Simulation summary

At the ωB97X-D3(BJ) level, gaseous Sn(OH)(dmamp)⁺ (doublet, cation of: (1-dimethylamino-2-methyl-2-propoxo)(hydroxo)tin) shows a shortest Sn-O distance (center to ligand) of 1.943 Å, a longest Sn-O distance (center to ligand) of 1.953 Å, a Sn-N distance of 2.225 Å, a smallest N-Sn-O angle of 85 degrees, a largest N-Sn-O angle of 99 degrees and a O-Sn-O angle of 111 degrees.